Calculated properties

With DFT-r2SCAN, we obtain for Ti-for-Ni substitution at the (111) twin interface in MnP-type NiSi (on the most open Ni site of the GB, 1 solute/1.14 nm²) (remark: not checked against measurements) a segregation energy relative to a substitutional site in bulk NiSi (negative = favorable segregation) of -1.51 eV.